Task: estimate the B3LYP-D4/C-PCM result for the fourth transition state in the aqueous cleavage of the Ge-N bond of GeF3-NH2 (a cluster model of the oxidised surface of a nitride of Ge) by acid hydrolysis with H3O⁺ (3 further explicit waters, etchant at 1 mol/L, associative path; at this point: Ge-N breaks and 2 H transfers).
Answer: interatomic distance r(Ge-N) for the bond to the departing group 2.884 angstrom and imaginary-mode frequency νi (magnitude) 201 cm^-1